## ScNi2Ga on AlSb(110)
DFT (r2SCAN) results
interface energy: 0.02 J/m²

## HfGa3 on β-Ga2O3(100)
DFT (r2SCAN) results
interface energy: -0.46 J/m²

## Ru on CdZnTe2(110)
DFT (r2SCAN) results
interface energy: 1.65 J/m²

## Ni3Si on Si(001)
DFT (r2SCAN) results
interface energy: 0.80 J/m²

## Nb2AlC/4H-SiC(000-1)
DFT (r2SCAN) results
interface energy: 0.49 J/m²

## NbO/Si(110)
DFT (r2SCAN) results
interface energy: -0.16 J/m²

## Ta2C/AlN(10-10)
DFT (r2SCAN) results
interface energy: 2.14 J/m²

## V3Sb on ZnO(0001)
DFT (r2SCAN) results
interface energy: -0.80 J/m²